At the r2SCAN+D3(BJ) level, Ti2ZrHfS8 in P-1 (remark: doubtful: the cell and its end members may not have kept one structure) shows an energy relative to the composition-weighted average of ZrTiS4 and HfTiS4 in their C2/m forms of 0.225 meV per atom.